Computed values

Task: estimate the r2SCAN result for GaGd (space group Cmcm, #63).
Answer: average volume per atom 24 Å³ per atom